DFT results

1. LaAuSn in #194: DFT-r2SCAN formation energy -0.94 eV/atom
2. W9O25Cl4 in Pc: DFT-r2SCAN formation energy -2.17 eV/atom